Calculated properties

Zn diffusion along the Σ5 (210)[001] symmetric tilt grain boundary in fcc Rh / DFT (PBEsol) (remark: the same calculation in r2SCAN missed its lab check) / migration barrier of the Zn_Rh–V_Rh complex in the [001] direction 1.32 eV / migration barrier of the Zn_Rh–V_Rh complex in the [1-20] direction 1.62 eV / activation energy for migration of the Zn interstitial or interstitialcy along [001] 1.32 eV / activation energy for migration of the Zn interstitial or interstitialcy along [1-20] 1.83 eV
monoclinic ZrO2, Mg_{Zr}-Nb_{Zr} associate, charge -2, spin 1/2, about C1 symmetry, nucleus: O with 3 Zr at 2.15 to 2.26 Å and 1 Nb at 2.21 Å, 2.21 Å from the atom with the most spin / PBEsol on HSE06 geometries / ¹⁷O hyperfine coupling (Axx + Ayy + Azz)/3 1.63 MHz / electron–nuclear dipolar coupling constant T for ¹⁷O (A∥ = A_iso + 2T) -2.77 MHz / ¹⁷O quadrupolar coupling constant CQ -0.88 MHz / site spin magnetisation (Voronoi-cell integration) 0.028 electrons
Ni-Al compound Ni2Al3 (P-3m1), freestanding [0001]-oriented nanowire, 1.19 nm in diameter,, 40-atom Al24Ni16 repeat unit / RPBE on rescaled r2SCAN geometries (remark: not checked against measurements) / energy per atom relative to the bulk crystal at 0 K 0.480 eV/atom / energy relative to bulk, normalised to the nominal surface area (T = 0 K) 1.64 J/m2
amorphous indium gallium zinc oxide with an atomic ratio of In:Ga:Zn = 2:1:3, In atom (neighbours O at 2.09, 2.12, 2.17 and 2.19 Å; H at 1.80 Å; nearest metal In at 3.29 Å; 1.8 Å from the defect) at an O vacancy holding one H (charge -1; as H on metal; the missing O was bonded to 3 In and 1 Zn; nearest metals In at 2.0 Å, Zn at 2.4 Å, In at 2.4 Å, In at 2.5 Å and Zn at 2.9 Å) / LAK on r2SCAN geometries (remark: such values missed their lab check, which had only other elements; a learned potential made the glass; metals trap two of the electrons, and in HSE06 such forms are almost never as stable as charge +1; includes a lasting rearrangement of the glass) / ¹¹⁵In quadrupolar coupling constant C_Q -324 MHz / asymmetry parameter of the nuclear quadrupole interaction 0.62
a 3-atom Re cluster on bare RuO2(110), lowest form found, including any reaction with the surface / RPBE (remark: the same calculation in r2SCAN+rVV10 missed its lab check; it reacts with the surface, and a lower structure may well be missing; the slab's magnetism may be an artefact) / per-atom dissociation energy of the supported cluster into isolated adatoms 0.22 eV / excess energy per atom relative to the bulk metal 0.34 eV / cohesive energy per atom of the adsorbed cluster, including its bonding to the surface, vs. free atoms (positive = bound) 6.70 eV
SrF2 (111), reaction Sr(NH3)* + 2 F* → Sr vacancy + SrF2(NH3)(g) at a top Sr atom (originally bonded to 7 F), 1.29 nm² surface cell / RPBE//r2SCAN+rVV10 (remark: not checked against measurements) / energy to desorb the etch product 4.67 eV
molybdenum phosphide MoP (P-6m2), F hopping between interstitial positions, direction of minimum diffusivity, lying in the (001) plane / r2SCAN+rVV10 + harmonic transition-state theory on rescaled r2SCAN geometries and vibrations (remark: not checked against measurements) / base-10 logarithm of the diffusivity D (m²/s) at 100 °C -41.5 / base-10 logarithm of the diffusivity D (m²/s) at 400 °C -25.5 / base-10 logarithm of the diffusivity D (m²/s) at 800 °C -18.1 / activation energy for diffusion from the Arrhenius slope at 400 °C 2.66 eV / log₁₀[D₀/(m² s⁻¹)] at 400 °C -5.6
zinc-blende GaP, Si_{Ga}, charge +1, Td symmetry, atom: the defect's Si, with 4 P as neighbours / r2SCAN meta-GGA / maximum eigenvalue of the atom's 3×3 on-site Hessian block (all other atoms frozen) 14.1 eV/Å² / on-site IFC (intermediate axis, other atoms fixed) 14.1 eV/Å² / smallest eigenvalue of the on-site force-constant matrix with all other atoms held fixed 14.1 eV/Å²
nickel silicide Ni2Si (Pnma), P bound to the Si vacancy, P coordinated by 9 Ni, vacancy formation energy included, P from PH3 releasing H2, removed Si referenced to elemental Si / PBEsol on rescaled r2SCAN geometries (remark: not checked against measurements) / E_sol (no ZPE) 0.35 eV / E_sol incl. r2SCAN ZPE 0.17 eV
α-cristobalite SiO2(101) with 4.9 single silanols per nm², reaction Si-O-H* + SiMe3(NMe2) → Si-O-SiMe3* + HNMe2 (next cycle's ligand exchange; following O-H* + SiCl4 → O-SiCl3* + HCl and then O-SiCl3* + H2O → O-SiCl2(OH)* + HCl and then O-SiCl2(OH)* + H2O → O-SiCl(OH)2* + HCl and then O-SiCl(OH)2* + H2O → O-Si(OH)3* + HCl; the grafted Si is bonded to one O of the surface), 1.63 nm² cell / r2SCAN+rVV10 (remark: this method missed its lab check on barriers; a barrierless path may exist) / E_act (adsorbed reactants → TS) 0.73 eV / ETS relative to the separated reactants -0.24 eV / reverse energy barrier from the product state before desorption 1.10 eV
an O vacancy with added N near the interface of amorphous La2O3 on amorphous SiO2, 1.8 Å into the amorphous La2O3 from interface 1 / r2SCAN meta-GGA (remark: one site in one model; the defect moves or rebonds away from this site; a lower structure may be missing; the passivant doesn't stay bonded at the defect; an unsure charge correction; its depth differs with its charge; not checked against measurements) / detachment energy of nitrogen as a free atom when the Fermi level lies at the valence band edge of amorphous La2O3 6.38 eV
yttrium and molybdenum co-doped Hf0.5Zr0.5O2, antipolar orthorhombic phase (Pbca), at 12.5% and 6.25% of cation sites, respectively, zero external stress, random alloy modelled by one Hf13Zr13Y4Mo2O64 SQS / DFT (PBEsol) (remark: not checked against measurements) / ΔE relative to the polar Pca2_1 phase -2.2 meV per formula unit
HCHO* → HCO* + H* on Mo(110) precovered with 6.2 Br/nm², surface cell area 1.12 nm² / rev-vdW-DF2 (remark: not checked against measurements) / ΔE_rxn (species adsorbed separately) -0.66 eV
the aqueous cleavage of the Si-C bond of SiF3-CF3 (a cluster model of a low-k film, as made or after a plasma) by HF, 3 further explicit waters, etchant at 1 mol/L, associative path / ωB97M-V/C-PCM//B3LYP-D4 (remark: this method missed its lab check) / Gibbs free energy barrier at 25 °C (largest rise from the reactants or any preceding minimum) 107.4 kJ mol⁻¹ / log₁₀(k_TST/s⁻¹) per bond (25 °C, [etchant] = 1 M) -6.0
ferroelectric o-phase (Pca21) Hf0.5Zr0.5O2 (001) layer between two grounded Mo (110) contacts, 8 cation planes, ordered cation sublattice, film's in-plane lattice imposed on bcc Mo, abrupt monodomain model, top interface with La on all outermost cation sites and a deficit of 1/2 O per such site, P (from cubic fluorite) pointing toward the bottom interface / PBEsol on r2SCAN+rVV10 geometries (remark: not checked against measurements) / change in conduction band offset at the top electrode relative to the stoichiometric interface 0.68 eV
β-Si3N4(10-10) with 4.5 NH2 and 4.5 NH per nm², etch step (*N)2SiF2 + HF(g) + H2O(g) → (*N)SiF3 + *NH + H2O(g) (HF breaking the Si-N back bond, with H2O as the proton's relay; once the site has reacted with 1 HF), 1.32 nm² cell / transition-state theory on HSE06-D3(BJ)//r2SCAN+rVV10 with a ωB97M-V cluster correction (remark: r2SCAN+rVV10 missed its lab check on barriers; a lower path may exist) / log10 k (k in s⁻¹, reaction from the adsorbed state, 25 °C) -24.0 / log10 k (k in s⁻¹, reaction from the adsorbed state, 250 °C) -8.2 / log10 k (k in s⁻¹, reaction from the adsorbed state, 600 °C) 0.2
tantalum atom replacing nickel at the Σ3 [1-10](111) symmetric tilt grain boundary in NiAl of CsCl type, lowest-energy site, one solute atom per 0.57 nm² / r2SCAN meta-GGA / distance from the Ta solute to the nearest Al atom 2.61 angstrom / distance from the Ta solute to the nearest Ni atom 2.65 angstrom / Bader charge of solute Ta -0.41 e / site volume of the Ta solute from Voronoi tessellation 13.1 Å^3
chlorine interstitial defect in amorphous In-Ga-Zn oxide of metal composition In:Ga:Zn = 2:3:1, where the charge -1 state is a chloride ion with Cl bound to one In at 2.55 Å and another at 2.76 Å, Fermi energy at the conduction band edge, relative to half a Cl2 molecule / HISS (remark: a learned potential made the glass; not checked against measurements; one site in one model; includes a lasting rearrangement of the glass) / E_form, charge state -1 -1.08 eV
ferroelectric o-phase (Pca21) Hf0.5Zr0.5O2 (001) layer between two grounded W (110) contacts, 8 cation planes thick, ordered alloy, bcc W strained to fit the film, abrupt single-domain model, polarization counted from cubic fluorite, with Mo in place of all the outermost cations and 1 O added for each outermost cation at its top interface / r2SCAN+rVV10 (remark: not checked against measurements; sensitive to spin; such voltages were far off in lab checks, mostly with the wrong sign) / built-in potential at zero displacement field (top minus bottom electron barrier) 0.38 V
iridium oxide IrO2 (P42/mnm), La diffusing by the vacancy mechanism, replacing iridium, with an iridium-site vacancy as its partner / optB86b-vdW on r2SCAN geometries (remark: not checked against measurements; a structure wasn't relaxed in its final electronic state; the host rearranges differently round the pair and the lone vacancy) / vacancy–solute binding energy, positive for attraction 1.21 eV
gaseous GaMe2(iPr-amd), name: (N,N'-diisopropylacetamidinato)dimethylgallium / ωB97X-D3(BJ) / Hirshfeld charge on Ga 0.45 e / q_Hirshfeld per Me ligand -0.19 e / Hirshfeld charge on the iPr-amd (N,N'-diisopropylacetamidinato) ligand -0.07 e
Ni (Fm-3m), Br_{i}, ferromagnetic, lowest-energy site, Br from HBr, releasing H2 / r2SCAN on rescaled RPBE geometries (remark: not checked against measurements; the small cell strains the interstitial, raising its energy; this functional tends to overestimate metals' moments) / E_sol (no ZPE) 7.41 eV / heat of solution with the ZPE correction calculated in RPBE 7.43 eV
HBr adsorbed on chlorinated α-Al2O3(0001), with 5.1 terminal Cl and 5.1 bridging OH per nm², coverage 0.73 per nm², intact / r2SCAN+rVV10 / surface preparation energy (distortion to the adsorption geometry) 0.29 eV / adsorbate distortion energy 0.00 eV / adsorbate-slab interaction energy, excluding deformation energies -0.44 eV / nonlocal dispersion component of E_ads -0.20 eV / ΔZPE_ads 0.04 eV / highest harmonic vibrational frequency of the adsorbate 2427 cm^-1
amorphous GaZnO_x (Ga/Zn = 1/1), O atom (bonded to 2 Ga and 1 Zn; 3.85 Å from the defect) at interstitial H (charge +1; as a hydroxyl; nearest metals Ga at 2.4 Å, Ga at 2.5 Å, Ga at 2.6 Å, Zn at 2.9 Å and Zn at 3.1 Å) / HSE06 on r2SCAN geometries (remark: such values missed their lab check; a learned potential made the glass; includes a lasting rearrangement of the glass) / C_Q(¹⁷O) 4.96 MHz